bare TiN(100), reaction Ru(tmm)(CO)3 → Ru(tmm)(CO)2* + CO* (Ru(tmm)(CO)3 = tricarbonyl(trimethylenemethane)ruthenium) at a full inhibitor layer of diethyl disulfide (bound by Et2S2 → 2 C2H5S*; 2.8 per nm²), less one molecule per cell,, 1.78 nm² cell
functional: optB88-vdW//r2SCAN+rVV10
remark: not checked against measurements; other bonds change too
final-state energy with products adsorbed, relative to reactants at infinite separation: 0.58 eV

adsorbate-free amorphous HfO₂, reaction Ru(PhEt)(Et-chd) → Ru(PhEt)* + Et-chd (Ru(PhEt)(Et-chd) = (1-ethyl-1,4-cyclohexadiene)(ethylbenzene)ruthenium), A = 1.19 nm², P = 10 Pa
functional: transition-state theory on ωB97M-V//r2SCAN+rVV10
remark: r2SCAN+rVV10 missed its lab check on sticking probabilities; a lower path may exist; crowded by its periodic images; one patch of a glass that a learned potential made
Arrhenius activation energy at 250 °C, relative to the adsorbed state: 1.61 eV
log k (base 10, k in s⁻¹) for the surface reaction from the adsorbed state at 250 °C: -0.4
common logarithm of the rate coefficient for the reverse process (per second) at 250 °C: 0.4
log10 of the fraction of impinging molecules that react at 250 °C: -2.2